Calculated properties

Task: estimate the r2SCAN meta-GGA result for Mo migration by the interstitial mechanism in monoclinic HfO2 (space group P21/c) (path: the lowest for long-range travel along one line, charge +2) (remark: a rival form or path lies close; not checked against measurements).
Answer: migration volume (positive if pressure raises the barrier) 10.8 Å³